Calculated properties

OH-terminated amorphous SiO₂ (4.1 OH nm⁻²), reaction O-H* + Ru(dmbd)(CO)3 → O-Ru(CO)3(dmbd·H)* (Ru(dmbd)(CO)3 = tricarbonyl(2,3-dimethylbutadiene)ruthenium) at a full inhibitor layer of butylphosphonic acid (bound by BuPO3H2 + OH* → PC4H10O3* + H2O; 3.4 per nm²), lateral cell area: 1.45 nm²; r2SCAN+rVV10 (remark: not checked against measurements; from a constrained structure, not a true saddle; one patch of a glass that a learned potential made; the slab has a lower form); transition-state energy relative to the separated reactants: 4.60 eV; reaction barrier from the adsorbed state: 5.33 eV
OH-terminated amorphous HfO₂ (6.7 OH nm⁻²), reaction Hf(NMe2)4 → HfC8H24N4(H)* (in which the surface's O-H bond parts, with what it took from the surface in brackets; Hf(NMe2)4 = tetrakis(dimethylamido)hafnium) at a full inhibitor layer of hexamethyldisilazane (bound by SiMe3(NHSiMe3) + H* → SiC3H9* + SiC3H11N; 2.5 per nm²), less one molecule per cell,, lateral cell area: 1.19 nm²; rev-vdW-DF2//r2SCAN+rVV10 (remark: not checked against measurements; one patch of a glass that a learned potential made); transition-state energy relative to the separated reactants: -0.65 eV; reaction barrier from the adsorbed state: 0.26 eV; ΔETS, inhibited minus uninhibited surface, each at its best site: 1.23 eV
a-Si₃N₄ surface bearing 4.3 NH₂ groups and 4.3 NH groups per nm², reaction [C4H10O3Si]H* + HfCl4 → [C4H10O3Si]HfCl3* + HCl at a full inhibitor layer of butyltrihydroxysilane (bound by Si(nBu)(OH)3 + NH2* → SiC4H11O3* + NH3; 3.4 per nm²), lateral cell area: 1.16 nm²; optB88-vdW//r2SCAN+rVV10 (remark: not checked against measurements; from a constrained structure, not a true saddle; its edge-sharing tetrahedra may be unusually reactive; one patch of a glass that a learned potential made; the slab has a lower form; the top may be a constrained point on the way into the layer); transition-state energy relative to the separated reactants: -0.69 eV
clean (110) facet of W, reaction Ru(EtCp)2 → C14H17Ru* + H* (by C-H scission; Ru(EtCp)2 = bis(ethylcyclopentadienyl)ruthenium) at a full inhibitor layer of 3-hexyne (bound by hexyne → C6H9* + ½ H2; 3.4 per nm²), lateral cell area: 1.48 nm²; r2SCAN+rVV10 (remark: not checked against measurements; an unconfirmed saddle); transition-state energy relative to the separated reactants: 1.23 eV; reaction barrier from the adsorbed state: 1.99 eV; ΔETS, inhibited minus uninhibited surface, each at its best site: 5.25 eV